crystal	case	theory	remark	result
silicon (100) surface (2×1) whose dimers each carry one hydrogen atom and one NH$_2$ group, with all the groups on the same side of the row	surface Si atom (bonded to N and Si, and to F and Cl of the adsorbate; 0.5 Å above the adsorbate-free surface's top heavy atom) beside reacted ClF3 (split into Cl (on Si) and 3 × F (on Si)), coverage 0.85 per nm²	PBEsol ΔSCF on r2SCAN+rVV10 geometries	other products may be lower	Si 2p3/2 binding energy (referenced to the vacuum level of the adsorbate-free surface, calibrated to one measured line) 106.20 eV; Si 2p3/2 BE shift from the substrate signal 2.82 eV
bare NiSi(010), in the setting Pnma, whose b is the shortest axis	surface Si atom (bonded to 4 Ni, and to Cl and Ti of the adsorbate; level with the adsorbate-free surface's top heavy atom; one of 2 alike) beside reacted TiCl4 (split into Cl3Ti (on Ni and Si) and Cl (on Si)), coverage 0.89 per nm²	RPBE ΔSCF on r2SCAN+rVV10 geometries	its lab check passed, but had no case like this; the thin slab distorts; the surface is metastable, as it has a lower form; other products may be lower	silicon 2p3/2 electron binding energy below the Fermi level after calibration against a single experimental peak 99.94 eV; Si 2p3/2 BE shift from the substrate signal 0.26 eV